Computed values

trigonal CaNpTcO6 [P-31c] was studied in DFT-r2SCAN, where its calculated band gap equals 1.12 eV.
orthorhombic Au5As [Amm2] was studied in DFT-HSE06, where its calculated band gap equals 0.00 eV.
orthorhombic AlVO4 [C2221] was studied in DFT-HSE06, where its calculated band gap equals 4.95 eV.
Within DFT-HSE06, Rb2HfO3 [Cmcm] is found to have a calculated band gap of 5.05 eV.